DFT results

In2Al3GaAs4P2 (Cm), at 2 GPa | DFT (r2SCAN) | minimum optical phonon frequency ω_min at the Γ point (imaginary modes negative): 38.86 cm⁻¹